Simulation summary

SnGe4STe4 (space group R3m, no. 160), +0.5% [11-20] uniaxial strain
functional: rev-vdW-DF2
energy relative to the unstrained cell: 0.119 meV/atom
uniaxial stress, positive in tension: 0.322 GPa

InGaPSb (space group P3m1, no. 156), (0001)-plane biaxial strain: -1.2%
functional: DFT-PBEsol
volume: 26 Å³/atom